DFT results

| crystal | space group | case | theory | remark | result |
|---|---|---|---|---|---|
| MoSSe | P-6m2 | +1.5% biaxial strain in the (0001) plane | GFN1-xTB (tight binding) | doubtful: it relaxed to a cell whose proportions differ from the given one's by over 8% | total energy per atom referenced to zero strain 4.441 meV/atom; average in-plane normal stress (+ tensile, − compressive) 2.426 GPa |
| alpha-tin selenide | #62 | -1.2% (100) biaxial strain | rev-vdW-DF2 | - | total energy per atom referenced to zero strain 2.235 meV/atom; average in-plane normal stress (+ tensile, − compressive) -1.090 GPa |
| 1T-tin diselenide | - | applied [1-100]–[11-20] shear of +3% | LDA | - | total energy per atom referenced to zero strain 2.663 meV/atom; shear stress σ_s 1.159 GPa |
| hafnium disulfide (HfS2) | - | 2D slab, in-plane uniaxial ε = +3%, ⊥ shortest lattice translation, other dimensions kept constant | MACE-MPA-0 (machine-learned potential) | - | total energy per atom referenced to zero strain 8.071 meV/atom; 2D uniaxial stress σ (positive in tension) 2.145 N/m |